| Compound | Space group | System | Functional | Remark | Pair association energy (negative favors association) [eV] |
|---|---|---|---|---|---|
| In4Ga4SiP5Sb2 | P3m1 | far configuration | PBEsol | doubtful | -0.464 |
| Ag25Ge2 | Immm | short dopant–dopant distance | HSE06 | doubtful: it includes the strain energy of another functional's geometry | 0.080 |
| Hf9TiN4 | P1 | far pair | PET-OMAD-S (machine-learned potential) | - | 0.006 |
| Zn8AgSe9 | P1 | close pair | PET-OMat-S+D3(BJ) (machine-learned potential) | - | 0.478 |
| Sn5PbSiO8 | P-4m2 | middle dopant–dopant configuration | TM | doubtful: it includes the strain energy of another functional's geometry | 0.039 |
| Ti4MoRh11 | P4/mmm | middle dopant–dopant configuration | MS0 | doubtful: it includes the strain energy of another functional's geometry | 0.090 |
| CuPd7Ag10 | P1 | far configuration | PET-MAD-S 1.6 (machine-learned potential) | - | 0.059 |
| Ru8PbB9 | Cc | middle dopant–dopant configuration | HSE12+SOC | doubtful: it includes the strain energy of another functional's geometry | 0.152 |
| Ca3Mg3Pd5AuGa6 | C2/m | short dopant–dopant distance | MACE-MPA-0 (machine-learned potential) | - | -0.024 |
| Cd4P7Te | P1 | far configuration | r2SCAN | - | -0.633 |
| Mg4NiB15 | Cm | middle dopant–dopant configuration | LDA | doubtful: it includes the strain energy of another functional's geometry | -0.374 |
| Mn8Al7As | Cmmm | middle pair | HSE06 | doubtful: it includes the strain energy of another functional's geometry | -0.005 |
| In3Zn2Ga10P15 | P1 | close pair | r2SCAN+D3(BJ) | doubtful | 0.059 |
| Al7GeC4O4 | R3m | middle pair | r2SCAN | doubtful | -1.524 |
| AlGe9Si2 | P1 | short dopant–dopant distance | GFN1-xTB (tight binding) | - | 0.004 |
| Be13AsTe12 | P-1 | middle dopant–dopant configuration | LDA | doubtful: it includes the strain energy of another functional's geometry | -0.004 |